With r2SCAN meta-GGA, we obtain for Na₂AgCl₃ [Immm, No. 71] (ε_biax = +2% in the (001) plane) an energy relative to the unstrained cell of 2.763 meV/atom and a mean in-plane stress, positive in tension of 1.004 GPa.